amorphous Al₂O₃ surface with an OH density of 7.2 nm⁻², reaction PH2(tBu) → C4H10P* + H* (by P-H scission, with the H going to the surface's O; PH2(tBu) = (tert-butyl)phosphine), surface cell area 1.11 nm², p = 10 Pa / transition-state theory on HSE06-D3(BJ)//r2SCAN+rVV10 (remark: r2SCAN+rVV10 missed its lab check on sticking probabilities; a lower path may exist; one patch of a glass that a learned potential made; the slab has a lower form) / Arrhenius activation energy of the reaction from the adsorbed state (250 °C) 1.68 eV / log10 of the rate constant of the reaction from the adsorbed state in s⁻¹ (250 °C) -3.0 / log10 of the reverse rate constant in s⁻¹ (250 °C) 8.9 / log10 of the forward rate per site in s⁻¹, ignoring the reverse reaction (250 °C) -6.8
pristine Cu(111), reaction Hf(NO3)4 → HfN4O12* (with its ring open) at a full inhibitor layer of butanethiol (bound by BuSH → C4H9S* + ½ H2; 6.1 per nm²), less one molecule per cell,, surface cell area 1.48 nm², p = 10 Pa / transition-state theory on optB88-vdW//r2SCAN+rVV10 (remark: not checked against measurements; from a constrained structure, not a true saddle; the adsorbed precursor is ionized, so this holds only at about one per cell; the inhibitors move aside, over an unknown barrier; the top may be a constrained point on the way into the layer; with estimated vibrations) / Arrhenius activation energy of the reaction from the adsorbed state (250 °C) 2.25 eV / log10 of the rate constant of the reaction from the adsorbed state in s⁻¹ (250 °C) -8.3
amorphous SiO₂ surface with an OH density of 4.1 nm⁻², reaction O-H* + MoO2Cl2 → O-MoO2Cl* + HCl at a full inhibitor layer of (3-aminopropyl)triethoxysilane (bound by APTES + H* → SiC7H18NO2* + C2H6O; 1.4 per nm²), less one molecule per cell,, surface cell area 1.45 nm², p = 10 Pa / transition-state theory on rev-vdW-DF2//r2SCAN+rVV10 (remark: not checked against measurements; one patch of a glass that a learned potential made; the slab has a lower form; with estimated vibrations) / Arrhenius activation energy of the reaction from the adsorbed state (400 °C) 1.17 eV / log10 of the rate constant of the reaction from the adsorbed state in s⁻¹ (400 °C) 4.5 / log10 of the reverse rate constant in s⁻¹ (400 °C) 8.4 / log10 of the reaction probability per collision (400 °C) -7.0
β-Si3N4(0001) with 6.0 OH and 6.0 NH per nm², reaction O-H* + HfCl4 → O-HfCl3* + HCl at a full inhibitor layer of bis(dimethylamino)dimethylsilane (bound by SiMe2(NMe2)2 + H* → SiC4H12N* + C2H7N; 2.0 per nm²), less one molecule per cell,, 1.50 nm² cell, gas at 10 Pa / transition-state theory on r2SCAN+rVV10 (remark: not checked against measurements; from a constrained structure, not a true saddle; the slab has a lower form; with estimated vibrations) / Arrhenius activation energy of the reaction from the adsorbed state (250 °C) 1.51 eV / log10 of the prefactor of the reaction from the adsorbed state in s⁻¹ (250 °C) 13.1 / log10 of the rate constant of the reaction from the adsorbed state in s⁻¹ (250 °C) -1.4 / log10 of the reaction probability per collision (250 °C) -3.7
pristine Ru(0001), reaction [C2H5O]* + Ru(dmbd)(CO)3 → [C2H5O]Ru(dmbd)(CO)2* + CO (Ru(dmbd)(CO)3 = tricarbonyl(2,3-dimethylbutadiene)ruthenium) at a full inhibitor layer of ethanol (bound by EtOH → C2H5O* + ½ H2; 5.7 per nm²), less one molecule per cell,, surface cell area 1.57 nm², p = 10 Pa / transition-state theory on r2SCAN+rVV10 (remark: not checked against measurements; from a constrained structure, not a true saddle; the top may be a constrained point on the way into the layer; with estimated vibrations) / Arrhenius activation energy of the reaction from the adsorbed state (250 °C) 1.05 eV / log10 of the prefactor of the reaction from the adsorbed state in s⁻¹ (250 °C) 12.1 / log10 of the rate constant of the reaction from the adsorbed state in s⁻¹ (250 °C) 1.9 / log10 of the reverse rate constant in s⁻¹ (250 °C) -9.2 / log10 of the reaction probability per collision (250 °C) -13.4
amorphous HfO₂ surface with an OH density of 6.7 nm⁻², reaction Hf(NMe2)4 → HfC8H24N4(H)* (in which the surface's O-H bond parts, with what it took from the surface in brackets; Hf(NMe2)4 = tetrakis(dimethylamido)hafnium) at a full inhibitor layer of hexafluoroacetylacetone (enol) (bound by Hhfac + OH* → C5HO2F6* + H2O; 2.5 per nm²), surface cell area 1.19 nm², p = 10 Pa / transition-state theory on HSE06-D3(BJ)//r2SCAN+rVV10 (remark: not checked against measurements; an unconfirmed saddle; one patch of a glass that a learned potential made; with estimated vibrations) / Arrhenius activation energy of the reaction from the adsorbed state (250 °C) 1.04 eV / log10 of the rate constant of the reaction from the adsorbed state in s⁻¹ (250 °C) -1.3 / log10 of the forward rate per site in s⁻¹, ignoring the reverse reaction (250 °C) -11.8
pristine W(110), reaction Mo(NMe2)4 → C8H23MoN4* + H* (by C-H scission; Mo(NMe2)4 = tetrakis(dimethylamido)molybdenum) at a full inhibitor layer of acetylacetone (enol) (bound by Hacac → C5H7O2* + ½ H2; 2.7 per nm²), less one molecule per cell,, surface cell area 1.48 nm², p = 10 Pa / transition-state theory on r2SCAN+rVV10 (remark: not checked against measurements; an unconfirmed saddle; with estimated vibrations) / Arrhenius activation energy of the reaction from the adsorbed state (250 °C) 0.54 eV / log10 of the prefactor of the reaction from the adsorbed state in s⁻¹ (250 °C) 8.6 / log10 of the rate constant of the reaction from the adsorbed state in s⁻¹ (250 °C) 3.4 / log10 of the reverse rate constant in s⁻¹ (250 °C) -1.5 / log10 of the reaction probability per collision (250 °C) -5.4
TiN(100) (clean surface), reaction RuO4 → RuO3* + O* at a full inhibitor layer of CF3COOH (bound by CF3COOH → C2O2F3* + ½ H2; 5.6 per nm²), less one molecule per cell,, surface cell area 1.78 nm², p = 10 Pa / transition-state theory on rev-vdW-DF2//r2SCAN+rVV10 (remark: not checked against measurements; with estimated vibrations) / Arrhenius activation energy of the reaction from the adsorbed state (250 °C) 1.04 eV / log10 of the rate constant of the reaction from the adsorbed state in s⁻¹ (250 °C) 3.2 / log10 of the reverse rate constant in s⁻¹ (250 °C) 10.1 / log10 of the forward rate per site in s⁻¹, ignoring the reverse reaction (250 °C) 3.1
pristine Mo(110), reaction C6H9* + H2 → hexyne + H* at a full inhibitor layer of 3-hexyne (bound by hexyne → C6H9* + ½ H2; 3.3 per nm²), surface cell area 1.54 nm², p = 10 Pa / transition-state theory on rev-vdW-DF2//r2SCAN+rVV10 (remark: r2SCAN+rVV10 missed its lab check on layers' densities and losses; a lower path may exist; the reference surface relaxed to a lower form; the saddle covers only part of the step; the saddle may be that of another motion; the top comes before the co-reactant splits) / Arrhenius activation energy of the reaction from the adsorbed state (250 °C) 0.61 eV / log10 of the rate constant of the reaction from the adsorbed state in s⁻¹ (250 °C) 7.6 / log10 of the reverse rate constant in s⁻¹ (250 °C) 0.9 / log10 of the reaction probability per collision (250 °C) -13.3
amorphous Ta₂O₅ surface with an OH density of 4.7 nm⁻², reaction O-H* + Mo(C6H6)2 → O-Mo(C6H6)(C6H6·H)*, surface cell area 1.27 nm², p = 10 Pa / transition-state theory on HSE06-D3(BJ)//r2SCAN+rVV10 (remark: r2SCAN+rVV10 missed its lab check on sticking probabilities; a lower path may exist; one patch of a glass that a learned potential made; the slab has a lower form) / Arrhenius activation energy of the reaction from the adsorbed state (250 °C) 1.24 eV / log10 of the rate constant of the reaction from the adsorbed state in s⁻¹ (250 °C) -0.1 / log10 of the reverse rate constant in s⁻¹ (250 °C) 2.7
amorphous TiO₂ surface with an OH density of 4.1 nm⁻², reaction O-H* + HfCl4 → O-HfCl3* + HCl at a full inhibitor layer of pyridine (bound by pyridine + H* → C5H6N*; 1.4 per nm²), less one molecule per cell,, surface cell area 1.46 nm², p = 10 Pa / transition-state theory on optB88-vdW//r2SCAN+rVV10 (remark: not checked against measurements; one patch of a glass that a learned potential made; with estimated vibrations) / Arrhenius activation energy of the reaction from the adsorbed state (250 °C) 1.36 eV / log10 of the rate constant of the reaction from the adsorbed state in s⁻¹ (250 °C) 0.0 / log10 of the reverse rate constant in s⁻¹ (250 °C) 10.1 / Arrhenius activation energy of desorption of the gaseous product (250 °C) 0.37 eV / log10 of the rate constant of desorption of the gaseous product in s⁻¹ (250 °C) 12.2 / log10 of the reaction probability per collision (250 °C) 0.0
Cu2O(100) with 5.6 bridging OH per nm² (a model of copper's native oxide), reaction O-H* + Hf(NO3)4 → O-Hf(NO3)3* + HNO3, 1.43 nm² cell, gas at 10 Pa / transition-state theory on r2SCAN+rVV10 (remark: this method missed its lab check on sticking probabilities) / Arrhenius activation energy of the reaction from the adsorbed state (250 °C) 0.46 eV / log10 of the prefactor of the reaction from the adsorbed state in s⁻¹ (250 °C) 13.2 / log10 of the rate constant of the reaction from the adsorbed state in s⁻¹ (250 °C) 8.7 / log10 of the reverse rate constant in s⁻¹ (250 °C) 12.5 / log10 of the reaction probability per collision (250 °C) 0.0
hydroxylated monoclinic ZrO₂(1̄11) with 4.5 bridging OH nm⁻², reaction O-H* + MoCl5 → O-MoCl4* + HCl at a full inhibitor layer of acetylacetone (enol) (bound by Hacac + OH* → C5H7O2* + H2O; 3.0 per nm²), less one molecule per cell,, surface cell area 1.33 nm², p = 10 Pa / transition-state theory on optB88-vdW//r2SCAN+rVV10 (remark: not checked against measurements; from a constrained structure, not a true saddle; the reference layer relaxed to a lower form; the top may be a constrained point on the way into the layer; with estimated vibrations) / Arrhenius activation energy of the reaction from the adsorbed state (400 °C) 0.51 eV / log10 of the rate constant of the reaction from the adsorbed state in s⁻¹ (400 °C) 7.4 / log10 of the reverse rate constant in s⁻¹ (400 °C) 4.7 / log10 of the reaction probability per collision (400 °C) -3.3